BaSr₇MnTi₇O₂₄ in R3m by r2SCAN+U → elastic tensor component C11 343 GPa, elastic tensor component C12 103 GPa, elastic tensor component C13 87.4 GPa, elastic tensor component C33 323 GPa, elastic tensor component C44 102 GPa, elastic tensor component C14 -11.6 GPa
Hf2TaPd in P4/mmm by r²SCAN → elastic tensor component C11 207 GPa, elastic tensor component C12 132 GPa, elastic tensor component C13 144 GPa, elastic tensor component C33 156 GPa, elastic tensor component C44 83.3 GPa, elastic tensor component C66 71.1 GPa
copper germanium selenide in Cmc2₁ by r²SCAN → elastic tensor component C44 21.0 GPa, elastic tensor component C55 25.3 GPa, elastic tensor component C66 29.1 GPa
aluminium monotelluride in P6₃/mmc by r2SCAN+rVV10 → elastic tensor component C11 76.6 GPa, elastic tensor component C12 20.5 GPa, elastic tensor component C13 8.1 GPa, elastic tensor component C33 29.4 GPa, elastic tensor component C44 7.9 GPa
Ni3Sb2S2 in I213 by r²SCAN → elastic tensor component C11 121 GPa, elastic tensor component C12 61.4 GPa, elastic tensor component C44 23.9 GPa
SrLaAlS4 in P21/m by r²SCAN (remark: elastically unstable) → elastic tensor component C11 92.3 GPa, elastic tensor component C12 21.7 GPa, elastic tensor component C13 32.7 GPa, elastic tensor component C22 65.5 GPa, elastic tensor component C23 18.9 GPa, elastic tensor component C33 95.9 GPa
La₃Ga₄Sn₂ in C2/m by r²SCAN → elastic tensor component C46 -3.6 GPa
ThSi2-type barium digermanide by r²SCAN → elastic tensor component C11 69.9 GPa, elastic tensor component C12 31.3 GPa, elastic tensor component C13 23.2 GPa, elastic tensor component C33 101 GPa, elastic tensor component C44 15.5 GPa, elastic tensor component C66 33.1 GPa